First-principles data

When the (001) surface of Ti2Rh (Cmcm) (4.3 Å film) is calculated with r²SCAN+D3(BJ)-ATM, the D(E) averaged from about 0.2 eV below to about 0.2 eV above E$_F$ is 1.369 states/eV per atom.

When Fe substituting for Ti in β-Ti3Au (Pm-3n) (1 in 24) is calculated with HSE06 hybrid DFT (remark: doubtful: the cells may be in different spin or electronic states, so their differences needn't come from the stated change), the substitutional energy is -0.53 eV.